* C$_{5}$H$_{5}$F$_{3}$N$_{2}$O$_{3}$ (space group P2$_{1}$/c, #14): hybrid DFT (HSE06) theoretical band gap 4.53 eV
* hexagonal Cu$_{3}$P: DFT (r2SCAN) mean Bader basin volume (Cu) 11.3 Å³, mean Bader basin volume (P) 15.1 Å³
* Na$_{5}$Al(PO$_{4}$)$_{2}$F$_{2}$ (space group P$\bar{3}$, #147): DFT (r2SCAN) shear modulus 45.3 GPa, Young's modulus 113 GPa, Poisson ratio 0.25, density 2.97 g/cm³, hydrostatic bulk modulus 75.0 GPa, universal anisotropy index 0.07
* C9H9BrO3 (space group P21): r²SCAN+rVV10 energy of formation -0.30 eV per atom
* Cs$_{2}$NaC$_{6}$N$_{9}$ (space group P6$_{3}$/m, #176): r²SCAN shifted to the HSE06 gap refractive index at long wavelengths 1.69, electronic permittivity 2.86, refractive index at 589 nm 1.72, birefringence at long wavelengths 0.476, birefringence at 589 nm 0.516, Abbe number 36
* Nb$_{3}$Cu$_{2}$N (space group P4$_{1}$32, #213): DFT (r2SCAN) interband ε2 (3 eV) 17, interband ε2 (5 eV) 8.9
* C$_{18}$H$_{15}$Br$_{2}$Sb (space group Fdd2, #43): r²SCAN+rVV10 quadrupole coupling size (Br) 263 MHz, highest NQR line (Br) 132 MHz
* LaSn$_{2}$ (space group Cmmm, #65): DFT (r2SCAN) reflectance (450 nm) 53 %, reflectance (550 nm) 52 %, reflectance (633 nm) 56 %, reflectance (650 nm) 56 %
* mottramite (PbCuVO$_{4}$(OH)): DFT (r2SCAN) gap slope with pressure -31.5 meV/GPa, theoretical gap slope with log volume 2.45 eV, theoretical least direct gap slope with log volume 2.23 eV, log moment slope with log volume 0.08, hydrostatic bulk modulus 77.9 GPa
* Tl$_{3}$Ag$_{2}$PaSe$_{6}$ (space group C2/m, #12): r²SCAN+rVV10 states at the Fermi level 0.46 per eV per atom
* Ba$_{4}$NiZn$_{3}$ (space group Pmm2, #25): DFT (r2SCAN) field gradient Vzz (Ni) 2.73 ×10²¹ V/m², field gradient's asymmetry (Ni) 0.79, quadrupole coupling size (Ni) 10.7 MHz, highest NQR line (Ni) 5.87 MHz
* SrNb$_{2}$F$_{11}$ (space group Ibam, #72): DFT (r2SCAN) mean Bader basin volume (Sr) 16.3 Å³, mean Bader basin volume (Nb) 9.4 Å³, mean Bader basin volume (F) 14.8 Å³